Computed values

When HgIr4Zr (space group F-43m, No. 216) is calculated with DFT (PBE) (remark: doubtful: it includes the strain energy of another functional's geometry), the formation energy from the elements is -0.14 eV atom⁻¹.
We ran DFT-LDA on C3Ge2Si4Zr (space group P3m1, No. 156) (remark: doubtful: it includes the strain energy of another functional's geometry) and found that its formation energy from the elements is 0.03 eV atom⁻¹.